DFT results

bare Ru(0001), inhibitor layer of acetone (bound by acetone → C3H5O* + ½ H2), 1.57 nm² cell
functional: RPBE//r2SCAN+rVV10
remark: r2SCAN+rVV10 missed its lab check on layers' densities and losses
saturated surface coverage, with filling stopped when sites run out or the energy gain per further molecule is more than 1.0 eV below that of the first: 3.8 molecules per nm²

gaseous TaCl(OEt)⁺, triplet, cation of: chloro(ethoxo)tantalum
functional: ωB97X-D3(BJ)
remark: a ground state's spin is unsure
tantalum–chlorine distance: 2.230 Å
tantalum–oxygen distance: 1.787 Å
Cl–Ta–O valence angle: 123 deg

diamond cubic Si (Fd-3m), interstitial Co, net spin 2 μB at charge +1 and 1 μB at charge 0
functional: HSE06
remark: the spin is unsure
ΔQ in the one-dimensional configuration coordinate diagram (+1/0): 1.99 amu^½ Å
largest atomic displacement between the +1 and 0 charge states: 0.22 Å

(101)-oriented alpha-cristobalite SiO2 with 4.9 Q3 Si-OH surface sites per nm², band of the Si-O stretch of OH bonded to Si (mixed with the motion of the slab's own bonds; bend of OH bonded to Si; one mode per cell) at the reacting site before the step O-HfCl3* + NH3 → O-HfCl2(NH2)* + HCl (earlier: HfCl4 binds at O-H and loses Cl as HCl), 1.6 nm² supercell
functional: PBEsol
remark: not checked against measurements
IR intensity per cell with the field normal to the surface: 2.7 km/mol

regular Zn-O bond near the a-SiO2/a-InGaZnO4 interface, 0.6 Å into the amorphous SiO2 from interface 1, total charge 0, reaction: Zn-O + H2O → Zn-OH + H-O
functional: r2SCAN + harmonic transition-state theory
remark: one path at one site in one model; the bonds that change differ from those named; only H's modes are counted, with one too many at the saddle; no tunnelling; not checked against measurements
deuterium kinetic isotope effect (k_H/k_D) on the forward rate constant at 125 °C: 1.9
deuterium kinetic isotope effect (k_H/k_D) on the forward rate constant at 400 °C: 1.5
k_H/k_D for the reverse reaction at 125 °C: 1.8
k_H/k_D for the reverse reaction at 400 °C: 1.4

gaseous bis(tert-butylamino)silane (SiH2(NHtBu)2), C atom (bonded to N and 3 C; one of 2 alike), isolated molecule
functional: PBEsol ΔSCF on r2SCAN+rVV10 geometries
C 1s core-electron binding energy (CEBE) relative to vacuum after calibration to a single measured line: 291.49 eV
C 1s BE shift from C with 4 bonded H neighbors in CH4 vapor: 0.65 eV

an O vacancy near the interface of amorphous Al2O3 on amorphous In3GaZn2O8, 4.2 Å into the amorphous In3GaZn2O8 from interface 2, at a site bonded to 3 In
functional: HISS
remark: one site in one model; a metastable level in HSE06; the glass itself may hold the carrier; the same calculation in HSE06 missed its lab check
(+1/0) charge transition level above the a-In3GaZn2O8 VBM: 2.49 eV

InGaZnO4 in the amorphous phase, O atom (bonded to 1 In, 1 Ga and 1 Zn; 2.58 Å from the defect) at interstitial H (charge -1; as H on metal; nearest metals Zn at 1.6 Å, Ga at 1.8 Å, Ga at 2.7 Å, In at 3.1 Å and Ga at 3.3 Å)
functional: r2SCAN
remark: not checked against measurements; a learned potential made the glass; usually not the lowest form at this charge; without the cell's charged background, about 0.2 eV higher per unit of positive charge; with the core hole its sign may differ
O 1s binding energy shift in the initial-state approximation, relative to the O mean in the pristine film: 0.03 eV
ΔE_B(O 1s, initial state) with respect to the same site in the defect-free cell: -0.26 eV

CCH2CHC adsorbed on Ir(111)
functional: rev-vdW-DF2
minimum bond length from adsorbed-species carbon to surface iridium: 1.98 Å
longest carbon-carbon bond length in the adsorbate: 1.53 Å
longest C-H bond length in the adsorbate: 1.10 Å

gaseous Zr(NMe2)2, name: bis(dimethylamido)zirconium
functional: ωB97M-V//ωB97X-D3(BJ)
Zr 5s weight in the excess-electron MO of the relaxed anion: 60 %
Zr 4d weight in the excess-electron MO of the relaxed anion: 23 %
added-electron orbital character not attributable to occupied free-atom shells (geometry-optimized anion): 12 %
RMS orbital radius of the additional electron in the relaxed negative ion: 2.8 Å

gas-phase dissociative ionization e⁻ + BMeBr → BMe + Br⁺ + 2 e⁻
functional: ωB97M-V//ωB97X-D3(BJ)
remark: not checked against measurements
thermochemical threshold at 0 K: 14.83 eV

SiC (silicon carbide) (#216), primary knock-on carbon atom, 27.1 eV transferred to an atom coordinated to 4 Si, single event, 184 atoms per cell, 0 K, initial momentum along [0.75 0.4 1], 54° off the direction to a bonded atom, C lying 2.9 Å downrange at a lateral offset of 1.0 Å
functional: r2SCAN
remark: not checked against measurements
trajectory maximum of E_pot − E_pot(perfect crystal): 23.04 eV

single Cr adatom on a free-standing pristine 1T-TiS2 monolayer, TS for passing through the sheet
functional: r2SCAN+rVV10
atom-to-midplane distance of the sheet: 0.41 Å
electrons lost by Cr according to Bader charge analysis: 1.01 e
Cr magnetic moment (Hirshfeld): 2.68 μ_B
total spin magnetic moment: 2 μ_B
shortest Cr–S interatomic distance: 2.28 Å
shortest Cr–Ti interatomic distance: 2.51 Å

Cu2O (Pn-3m), Sb on Cu's site
functional: r2SCAN
remark: the spin is unsure
number of unpaired electrons in the +2 charge state: 0.0
number of unpaired electrons in the +1 charge state: 1
number of unpaired electrons in the 0 charge state: 2
number of unpaired electrons in the -1 charge state: 1
number of unpaired electrons in the -2 charge state: 0.0
on-site magnetic moment of Sb in the +1 charge state, integrated over the PAW sphere: 0.18 μ_B

the product complex of the gas-phase ligand exchange Ti(N(CH3)2)4 + AlH(CH3)2 → TiH(N(CH3)2)3 + Al(N(CH3)2)(CH3)2, singlet
functional: ωB97X-D3(BJ)
Ti–N distance (bond broken in the reaction): 2.22 Å
Ti-N Mayer bond order (bond broken by the reaction): 0.45
Al–H distance (bond broken in the reaction): 3.95 Å
Al-H Mayer bond order (bond broken by the reaction): 0.00
r(Ti–H) for the bond made in the reaction: 1.70 Å
Ti–H Mayer BO (bond made in the reaction): 0.98

CoSi2(111) without adsorbates, its outer trilayer consisting of one Co plane between two Si planes, C atom (bonded to 2 C and N) of intact adsorbed aniline, θ = 0.91 nm⁻²
functional: PBEsol ΔSCF on r2SCAN+rVV10 geometries
remark: not checked against measurements
core-level C 1s binding-energy shift (relative to C bonded to N and 2 C in gaseous aniline, after adding the adsorbate-free surface's work function): -0.40 eV

Al substituting for Ni at the coincidence interface of NiAl(110) with bcc Ta(110), one antisite atom in 0.70 nm², cells matched 2:3 at the surfaces, in-plane twist 0°, Ta strains 0.1% and 0.1%
functional: r2SCAN
remark: this method missed its lab check; an idealized interface, with no sites tried inside the Ta; the conductor would break within itself first
work-of-separation change per antisite atom, Rice–Wang, NiAl fracture surface (embrittling if negative): -0.76 eV
change in the ideal work of separation per unit area, antisite on the NiAl fracture surface: -0.18 J m-2

a-InGaZnO (In:Ga:Zn = 4:1:1), O atom (bonded to 3 In and 1 Zn; 2.49 Å from the defect) at an O vacancy holding one H (charge -1; as H on metal; the missing O was bonded to 1 In and 2 Ga; nearest metals Zn at 1.7 Å, In at 1.8 Å, In at 2.3 Å, In at 2.4 Å and Ga at 3.5 Å)
functional: HSE06 on r2SCAN geometries
remark: such values missed their lab check; a learned potential made the glass; metals trap two of the electrons, and in HSE06 such forms are almost never as stable as charge +1
electric quadrupole coupling constant C_Q of the O-17 nucleus: 1.84 MHz

O vacancy near the interfaces of HfO2 over SiO2 on Si(001), 0.9 Å into the amorphous SiO2 from interface 4, the lower (001) face of Si against SiO2, at a site bonded to 2 Si, Fermi level at the VBM of Si, against O2 molecules
functional: HSE06
remark: one site in one model; not checked against measurements
E^f (q = +1): 6.12 eV
E^f (q = 0): 5.24 eV

perovskite SrZrO3 with 6 Ca for Sr in 8 formula units, one quasi-random cell, stress-free
functional: PBEsol
remark: not checked against measurements
energy with respect to 0.25 SrZrO3 + 0.75 CaZrO3 in their perovskite phases: 32.7 meV per formula unit

Ce dopant on the Hf site at the 180° (010) domain wall in orthorhombic Pca2_1 Hf0.5Zr0.5O2, wall: locally Pbca with tetragonal pattern reversed and polar layers in register, cation order: alternating planes along c, charge: 0, defect position: (0, 0, 0) in nonpolar parent cell, wall area per defect: 53 Å²
functional: r2SCAN+rVV10
remark: not checked against measurements
defect-to-DW binding energy (positive means attraction): 0.018 eV
magnitude of the energy change of the defect from one domain to the other: 0.000 eV

the reaction Mo(OH)* + H* → Mo* + H2O* on Si-terminated Mo5Si3(110)
functional: rev-vdW-DF2
remark: this method puts whole depositions too far uphill
reaction energy for separately adsorbed reactants and products: 1.76 eV

reaction MoCp(CO)3* → Mo(CO)3* + (Cp)* on Mo(110)
functional: harmonic transition-state theory on rev-vdW-DF2
remark: this method missed its lab check on barriers; DFT didn't follow the whole path
log10(k_f/s⁻¹) at 200 °C: -13.7
log10(k_f/s⁻¹) at 300 °C: -9.1
log10(k_f/s⁻¹) at 400 °C: -5.8
log10 of the reverse rate coefficient in s⁻¹ per surface site at 300 °C, for unit coverages of the reacting species: -7.2

gaseous Sb2, name: diantimony
functional: ωB97M-V//ωB97X-D3(BJ)
change in cation energy upon geometry optimization from the neutral structure: -0.14 eV
change in anion energy upon geometry optimization from the neutral structure: -0.13 eV

antiparallel bilayer of MoSe2 on WSe2 midway between AbA BaB and AbA CbC stacking, stacking notation starts at the bottom, capitals mark anions, common in-plane lattice imposed on the layers
functional: rev-vdW-DF2
remark: not checked against measurements; sensitive to the choice of valence shells
energy difference ΔE with respect to the AbA BaB stacking order: 26.02 meV per unit cell
vertical separation between the closest atomic planes of neighboring layers: 3.317 Å

TiNI2* + H* → TiNI* + HI* step on the (100) surface of TiN with mixed N/Ti termination
functional: RPBE//rev-vdW-DF2
remark: only an estimate, as no saddle converged
activation energy relative to the separately adsorbed reactants: 2.18 eV

RhO(MeCp) adsorbed on Rh(211)
functional: RPBE//rev-vdW-DF2
remark: the same calculation in rev-vdW-DF2 missed its lab check
formation energy referenced to solid Rh and gas-phase CH4, H2O and H2: 7.20 eV

the gas-phase reaction Al(CH3CH(CH2)CH3)Br2 → AlBr2 + CH3CH(CH2)CH3
functional: a collision-limit estimate on PBE0-D3(BJ) with Lindemann falloff
remark: not checked against measurements
decadic logarithm of the maximum rate coefficient in s⁻¹ at 300 °C in 100 Pa of N2: -8.8

the first transition state in the aqueous cleavage of the Si-N bond of SiF-NH at a corner of the cage Si4(NH)6, whose other corners bear H (a cluster model of silicon nitride) by water (helped by H3PO4), 3 further explicit waters, etchant at 1 mol/L, associative path; at this point: Si-O forms
functional: B3LYP-D4/C-PCM
Si-N bond distance (bond to the leaving group): 1.726 Å
absolute value of the imaginary frequency: 44 cm^-1
incipient Si–O bond length: 2.765 Å
entering group–reaction centre–leaving group angle: 80 deg

zinc-blende boron phosphide
functional: HSE06 (partly with r2SCAN force constants) + 3- and 4-phonon and isotope scattering
remark: not checked against measurements
⟨τ_ph⁻¹⟩ (1.5 THz, 300 K): 1.9 ns⁻¹
⟨τ_ph⁻¹⟩ (2 THz, 300 K): 3.5 ns⁻¹
⟨τ_ph⁻¹⟩ (3 THz, 300 K): 6.2 ns⁻¹
⟨τ_ph⁻¹⟩ (4 THz, 300 K): 6.4 ns⁻¹
⟨τ_ph⁻¹⟩ (6 THz, 300 K): 12 ns⁻¹
⟨τ_ph⁻¹⟩ (8 THz, 300 K): 32 ns⁻¹

a-HfO2 with an OH site density of 6.7 sites/nm², dimethylbis(methylcyclopentadienyl)hafnium adsorbed on a full inhibitor layer of acetic acid (bound by AcOH + OH* → C2H3O2* + H2O; 6.7 per nm²), 1.19 nm² surface unit cell
functional: transition-state theory on ωB97M-V//r2SCAN+rVV10
remark: not checked against measurements; one patch of a glass that a learned potential made; with estimated vibrations
Arrhenius activation energy for molecular desorption (250 °C): 0.88 eV
common logarithm of k_des in s⁻¹ for the molecularly adsorbed species leaving intact at 150 °C: 7.8
common logarithm of k_des in s⁻¹ for the molecularly adsorbed species leaving intact at 250 °C: 9.9
common logarithm of k_des in s⁻¹ for the molecularly adsorbed species leaving intact at 350 °C: 11.2

amorphous Si3N4 with surface densities of 4.3 NH2 and 4.3 NH per nm², reaction N-H* + Ru(dmpd)2 → N-Ru(dmpd)* + Hdmpd (Ru(dmpd)2 = bis(2,4-dimethylpentadienyl)ruthenium) at a full inhibitor layer of acetylacetone (enol) (bound by Hacac + NH2* → C5H7O2* + NH3; 3.4 per nm²), 1.16 nm² surface unit cell
functional: rev-vdW-DF2//r2SCAN+rVV10
remark: not checked against measurements; from a constrained structure, not a true saddle; its edge-sharing tetrahedra may be unusually reactive; one patch of a glass that a learned potential made; the slab has a lower form
transition-state level, with the zero of energy at the separated reactants: 9.06 eV
activation energy E_a referenced to the adsorbed state: 9.67 eV
TS energy on the inhibited surface relative to that on the uninhibited surface, each at its best site: 8.69 eV